DFT results

Q: What does PBE+D3(BJ) give for VReS2Te2 (space group P-6m2, no. 187) ((0001) biaxial strain, ε = +1%)?
A: The lattice parameter along the a axis is 3.293 angstrom, the c lattice constant is 12.18 angstrom, the mass density is 8.075 g/cm^3, the nearest-neighbor distance averaged over all atoms is 2.541 angstrom, the minimum first-shell distance around V is 2.373 angstrom and the maximum first-shell bond length around vanadium is 2.373 angstrom.

Q: What does GGA-PBEsol give for dicobalt phosphide (space group Fm-3m, no. 225)?
A: The formation enthalpy is -0.55 eV per atom.
In experiments on Co2P (rhomb, Pnma), the formation enthalpy is -187.4 kJ/mol (298 K).